In₃YN₄ (Pm3̄m, No. 221), Si_{N} (next to 4 In and 2 Y), 1 out of 16 | r2SCAN meta-GGA | electronic DOS in a window of about ±0.4 eV centered on the Fermi energy: 0.165 states/eV per atom
β1-AlCu₃, Al_{Cu}⁰ (next to 8 Cu), 32-site supercell | DFT (PBE) | electronic DOS in a window of about ±0.4 eV centered on the Fermi energy: 0.275 states/eV per atom
Pt₃TaSSe₇ (P3m1, No. 156) | DFT (PBE) | electronic DOS in a window of about ±0.4 eV centered on the Fermi energy: 0.319 states/eV per atom
MnInO₃ (P6₃/mmc, No. 194), V_{O}⁰ (4-fold site), 30-site supercell | DFT (PBE) (remark: not the ground state) | electronic DOS in a window of about ±0.4 eV centered on the Fermi energy: 0.181 states/eV per atom | spin polarization near EF: 19.64 % | M_tot per cell: 23.14 μ_B | largest local spin magnetic moment μ_spin: 3.794 μ_B
Si5C4Ge (Cm), N substituting for C (site 4 of 4), 12.5% N | DFT (PBEsol) | electronic DOS in a window of about ±0.4 eV centered on the Fermi energy: 0.142 states/eV per atom
orthorhombic PtSi (Pnma), neutral O interstitial, 32-atom cell | DFT (PBEsol) | electronic DOS in a window of about ±0.4 eV centered on the Fermi energy: 0.214 states/eV per atom
cuprostibite (Cu₂Sb) | SCAN | electronic DOS in a window of about ±0.4 eV centered on the Fermi energy: 0.276 states/eV per atom
δ-AuSn (P63/mmc), Sb substituting for Sn, 1 in 16 | DFT (PBEsol) | electronic DOS in a window of about ±0.4 eV centered on the Fermi energy: 0.355 states/eV per atom
diamond-cubic Ge (Fd-3m), neutral H interstitial, 54-atom cell | SCAN (remark: doubtful) | electronic DOS in a window of about ±0.4 eV centered on the Fermi energy: 0.071 states/eV per atom
ZrMoS4 (P-6m2), As substituting for S (next to 3 Zr), 25% As | PBE+D3(BJ) | electronic DOS in a window of about ±0.4 eV centered on the Fermi energy: 0.285 states/eV per atom
RuWO5 (Amm2), F substituting for O (next to 2 Ru and 1 W), 5% F | r2SCAN meta-GGA | electronic DOS in a window of about ±0.4 eV centered on the Fermi energy: 0.216 states/eV per atom
ordered Zr₀.₅Ti₀.₅N (R3̄m, No. 166) | LAK | electronic DOS in a window of about ±0.4 eV centered on the Fermi energy: 0.400 states/eV per atom
MoN (P6₃/mmc, No. 194), Mn_{Mo} (site 2 of 2), 1 out of 16 | DFT (PBE) | electronic DOS in a window of about ±0.4 eV centered on the Fermi energy: 0.440 states/eV per atom | spin polarization near EF: 2.44 % | M_tot per cell: 2.741 μ_B | largest local spin magnetic moment μ_spin: 3.037 μ_B
InNbScC (P6₃mc, No. 186), V_{Nb}⁰, 32-site supercell | DFT-LDA | electronic DOS in a window of about ±0.4 eV centered on the Fermi energy: 0.570 states/eV per atom
YB₄ (P4/mbm, No. 127), Se_{B} (site 2 of 3), 1 out of 32 | DFT-LDA | electronic DOS in a window of about ±0.4 eV centered on the Fermi energy: 0.134 states/eV per atom
Cu3FeSb2 (P4mm) | DFT (PBE) | electronic DOS in a window of about ±0.4 eV centered on the Fermi energy: 0.594 states/eV per atom | spin polarization near EF: -43.34 % | largest local spin magnetic moment μ_spin: 2.592 μ_B
beta-AuSe (C2/m, No. 12) | r2SCAN+D3(BJ)-ATM (remark: doubtful: it relaxed to a cell whose proportions differ from the given one's by over 8%) | electronic DOS in a window of about ±0.4 eV centered on the Fermi energy: 0.066 states/eV per atom
tetragonal Al₃Zr, Hg_{Al} (site 3 of 3), Hg doping level: 8.33% | DFT (PBEsol) | electronic DOS in a window of about ±0.4 eV centered on the Fermi energy: 0.302 states/eV per atom
NbWSe₂Te₂ (P3m1, No. 156) | r2SCAN+rVV10 | electronic DOS in a window of about ±0.4 eV centered on the Fermi energy: 0.436 states/eV per atom
RuNbBa₂O₆ (Fm3̄m, No. 225) | DFT (PBE) | electronic DOS in a window of about ±0.4 eV centered on the Fermi energy: 0.304 states/eV per atom | spin polarization near EF: -60.89 % | G_Hill: 85.23 GPa | E_VRH: 218.2 GPa | highest Gamma-point phonon wavenumber of the calculated cell: 715.4 cm⁻¹ | largest local spin magnetic moment μ_spin: 0.602 μ_B
ordered IrMo₀.₅W₀.₅O₅ (Cm, No. 8) | revPBE | electronic DOS in a window of about ±0.4 eV centered on the Fermi energy: 0.301 states/eV per atom
Ge₃Bi₂Te₆ (Cm, No. 8), Al_{Ge} (site 2 of 3), 1 out of 9 | rVV10 | electronic DOS in a window of about ±0.4 eV centered on the Fermi energy: 0.229 states/eV per atom
Cu₂LaSi₂ (I4/mmm, No. 139) | revPBE+D3(BJ) | electronic DOS in a window of about ±0.4 eV centered on the Fermi energy: 0.261 states/eV per atom
AlB2-type HfB2 (P6/mmm), Al substituting for B, under +1.6% of biaxial strain in the (0001) plane, 1 in 16 | LAK | electronic DOS in a window of about ±0.4 eV centered on the Fermi energy: 0.085 states/eV per atom
Al₁₂Nb (Im3̄, No. 204), Alᵢ⁰, 26-site supercell | DFT (PBE) | electronic DOS in a window of about ±0.4 eV centered on the Fermi energy: 0.380 states/eV per atom
VNbTi₂Si₈ (C222, No. 21) | DFT (PBE) | electronic DOS in a window of about ±0.4 eV centered on the Fermi energy: 0.319 states/eV per atom
Fe₃AlCo₄ (Im3̄m, No. 229) | DFT (PBE) | electronic DOS in a window of about ±0.4 eV centered on the Fermi energy: 0.560 states/eV per atom | spin polarization near EF: -30.89 % | largest local spin magnetic moment μ_spin: 2.776 μ_B | energy of mixing ΔE_mix (reference states: CoFe and CoAl, both in space group Pm3̄m): 4.067 meV/atom
C14 YOs2 (P63/mmc), Hf substituting for Y, 25% Hf | DFT-LDA | electronic DOS in a window of about ±0.4 eV centered on the Fermi energy: 0.935 states/eV per atom
TaZrSe₂Te₂ (P2/m, No. 10), Zr_{Se}⁰, 24-site supercell | DFT (PBEsol) | electronic DOS in a window of about ±0.4 eV centered on the Fermi energy: 0.531 states/eV per atom
Pd₄TiTe₆Se₄ (P3m1, No. 156) | DFT (PBE) | electronic DOS in a window of about ±0.4 eV centered on the Fermi energy: 0.494 states/eV per atom
Pd₂Cu₂Zr₃Si₂ (Amm2, No. 38) | r2SCAN meta-GGA | electronic DOS in a window of about ±0.4 eV centered on the Fermi energy: 0.418 states/eV per atom
NbSiAs (P4/nmm, No. 129), Pb_{As}, 1 out of 8 | DFT (PBE) | electronic DOS in a window of about ±0.4 eV centered on the Fermi energy: 0.258 states/eV per atom